Calculated properties

Mg-doped (11-24)[1-100] symmetric tilt GB in hcp Ru, A = 0.65 nm² per solute / RPBE (remark: only its sign in r2SCAN was checked against measurements) / solute-induced change in the work of separation per solute atom in the Rice-Wang model, lowest-energy site on either fracture surface (negative = embrittling): -1.30 eV